crystal  symmetry  case  method  remark  result
monoclinic Cs2Sn2BrCl5  Cm  -  r2SCAN  -  hole conductivity effective mass (directional harmonic mean) 0.862 m0
monoclinic Cu2AgAl3O6  C2/m  -  PBEsol  doubtful: two programs disagree under PBEsol  hole conductivity effective mass (directional harmonic mean) 1.633 m0
tetragonal ordered Ge0.25Si0.75  P-4m2  under 1.5 GPa  PBEsol  doubtful: the gap is so narrow that the bands may be inverted  hole conductivity effective mass (directional harmonic mean) 0.189 m0
rhombohedral CdZn4SeTe4  R3m  -  TASK  -  hole conductivity effective mass (directional harmonic mean) 0.367 m0
rhombohedral LiYS2  R3m  -  r2SCAN  -  hole conductivity effective mass (directional harmonic mean) 0.640 m0
tetragonal CdGa2SiAs4  I-42m  -  LDA  -  hole conductivity effective mass (directional harmonic mean) 0.070 m0; shear modulus (VRH average) 40.40 GPa; modulus of elasticity (Hill average) 102.1 GPa; C11 110.6 GPa; C12 52.46 GPa
triclinic Cd2SnSiAsSb3  P1  -  r²SCAN+rVV10  -  hole conductivity effective mass (directional harmonic mean) 0.071 m0; enthalpy of mixing ΔH_mix from the C2 end members Cd2Sn2AsSb3 and Cd2Si2AsSb3 2.252 meV/atom
tetragonal Li2RaPbSe4  I-42m  -  MS0  -  hole conductivity effective mass (directional harmonic mean) 0.886 m0
rhombohedral KAg2SbCl6  R-3  -  LDA  doubtful  hole conductivity effective mass (directional harmonic mean) 4.553 m0
cubic ordered Na2Se0.25S0.75  Pm-3m  -  r2SCAN  doubtful  hole conductivity effective mass (directional harmonic mean) 1.046 m0
Bi2As3P3S12  Pm  -  r²SCAN+D3(BJ)  doubtful: two programs disagree under rVV10  hole conductivity effective mass (directional harmonic mean) 1.588 m0
BaMgSe2  R3m  -  PBEsol  -  hole conductivity effective mass (directional harmonic mean) 0.318 m0; shear modulus (VRH average) 24.48 GPa; modulus of elasticity (Hill average) 62.90 GPa; C11 73.44 GPa; C12 36.84 GPa